bare (101)-oriented anatase TiO2 substrate, ordered monolayer of the sulfonic acid C10H5F17O3S (R-SO3H → RSO3* + H*, R = 1H,1H,2H,2H-perfluorodecyl, H* on a surface anion), 2.07 × 10¹⁴ molecules/cm², 2 per cell
functional: rev-vdW-DF2
remark: this kind of calculation missed its lab check
film thickness from the topmost atom of the uncoated substrate to the topmost atom of the monolayer, ignoring hydrogen: 9.9 angstrom

amorphous In-Ga oxide (In:Ga = 1:5), O atom (bonded to 3 Ga; 2.80 Å from the defect) at an O vacancy holding one H (charge -1; as H on metal; the missing O was bonded to 1 In and 2 Ga; nearest metals Ga at 1.4 Å, Ga at 1.6 Å, In at 2.4 Å, Ga at 2.9 Å and Ga at 3.4 Å)
functional: DFT (r2SCAN)
remark: such values missed their lab check; a learned potential made the glass; metals trap two of the electrons, and in HSE06 such forms are almost never as stable as charge +1
C_Q(¹⁷O): 5.62 MHz
electric-field-gradient (EFG) asymmetry η: 0.25

surface reaction CH3CH(CH3)OH(ads) → CH3C(CH3)OH(ads) + H(ads) on Mo(110) precovered with 2.3 ethylcyclopentadienyl groups per nm², supercell area of 1.75 nm²
functional: r²SCAN+rVV10//rev-vdW-DF2
remark: the same calculation in rev-vdW-DF2 missed its lab check on clean surfaces' barriers; the clean surface's cell may differ in width
TS energy shift, covered minus clean surface, gas-referenced: 0.85 eV

dissociation of adsorbed CH3CCH2 into adsorbed CH3C and CH2 on the (101) surface of θ-CuAl2, Al/Cu-terminated
functional: harmonic transition-state theory on rev-vdW-DF2
remark: this method missed its lab check on barriers
200 °C forward rate constant, log10(k/s⁻¹): -3.1
300 °C forward rate constant, log10(k/s⁻¹): -0.3
400 °C forward rate constant, log10(k/s⁻¹): 1.6
log10(k_rev/s⁻¹) at 300 °C, per site at unit coverages: 7.5

hydroxylated monoclinic HfO2(-111), with 2.3 terminal OH and 2.3 bridging OH per nm², Hf atom (in C16H41HfN4; bonded to 4 N, and to O of the surface) of reacted Hf(NEt2)4 (turned into C16H41HfN4 (with H from the slab, on O)), coverage 0.57 per nm²
functional: r²SCAN ΔSCF on r²SCAN+rVV10 geometries
remark: not checked against measurements; other products may be lower; less sure for a transition metal in a compound
core-level Hf 4f7/2 binding-energy shift (relative to Hf bonded to 4 N in gaseous Hf(NEt2)4): 0.05 eV
initial-state part of the Hf 4f7/2 shift (relative to Hf bonded to 4 N in gaseous Hf(NEt2)4): 0.84 eV
final-state (screening) part of the Hf 4f7/2 shift (relative to Hf bonded to 4 N in gaseous Hf(NEt2)4): -0.79 eV

a-In–Ga–Zn–O with cation ratio In:Ga:Zn = 4:2:3, O atom (bonded to 1 Ga and 2 Zn; 2.78 Å from the defect) at an O vacancy holding one H (charge -1; as H on metal; the missing O was bonded to 2 In and 2 Zn; nearest metals In at 1.7 Å, In at 2.1 Å, Zn at 2.3 Å, Zn at 2.3 Å and In at 3.2 Å)
functional: HSE06 on r²SCAN geometries
remark: such values missed their lab check; a learned potential made the glass; metals trap two of the electrons, and in HSE06 such forms are almost never as stable as charge +1
C_Q(¹⁷O): 5.42 MHz

clean surface of Al2O3 in the amorphous phase, Si atom (bonded to 3 C and Cl) of intact adsorbed SiMe3Cl, surface coverage 0.90 nm⁻²
functional: HSE06 ΔSCF on r²SCAN+rVV10 geometries
remark: not checked against measurements; one small patch, and a learned potential made the glass; at best metastable, as a reacted form is lower
Si 2p3/2 BE shift referenced to Si attached to 3 C and one Cl in chlorotrimethylsilane vapor: 0.59 eV

uncoated RuAl(110) substrate, ordered monolayer of the phosphonic acid C6H2F5O3P (R-PO(OH)2 → RPO3H* + ½ H2, R = pentafluorophenyl), 3.19 × 10¹⁴ molecules/cm², 2 per cell
functional: optB88-vdW on rev-vdW-DF2 geometries
remark: this kind of calculation missed its lab check; r2SCAN+rVV10's magnetism here may be an artefact; such changes were mostly too negative; noisy by about 0.05 eV
WF shift vs. uncoated substrate: -0.29 eV

monoclinic β-Ga2O3 (C2/m) with 4.17% of the Ga atoms replaced by V (1.6×10²¹ cm⁻³), dopants: neutral and periodic, site neighbors: 6 O, lattice: undoped r2SCAN, site symmetry: m, SOC: off
functional: LAK on r²SCAN geometries
remark: not checked against measurements
mean energy of the lowest V d minority-channel level in the conduction band above the VB edge: 4.93 eV
minimum energy of the lowest spin-minority V d level in the CB, measured from the valence band maximum: 4.75 eV
maximum energy of the lowest minority-spin V d-like conduction-band resonance above E_VBM: 5.15 eV
electron filling of the lowest spin-minority V d-derived level in the conduction band: 0.0 %
localisation on the V atom of the lowest minority-spin V d band in the conduction band: 81 %

an antiparallel bilayer of MoGe2N4 in AbBcBbA CbBaBbC stacking, sites lettered from the bottom, anions in capitals
functional: optB86b-vdW
remark: not checked against measurements
calculated band gap Eg: 0.94 eV

Zr(NMe2)4 adsorbed on clean Pt(111), non-dissociative adsorption, θ = 0.94 nm⁻²
functional: r²SCAN+rVV10
remark: this method missed its lab check
adsorption energy E_ads (negative = exothermic): -4.35 eV

polar orthorhombic (Pca21) Hf0.5Zr0.5O2 with Ba on 6.25% of the cation sites and Nb on 12.5% of the cation sites, zero stress, single Hf13Zr13Nb4Ba2O64 SQS cell, homogeneous polarization switching with polar and spacer layers interchanged
functional: DFT (r2SCAN)
remark: not checked against measurements
energy of the switched state referenced to the as-built state, dopants staying on the same sites: -10.5 meV per formula unit
c-axis spontaneous polarization, half the polarization change on switching: 46.6 μC/cm²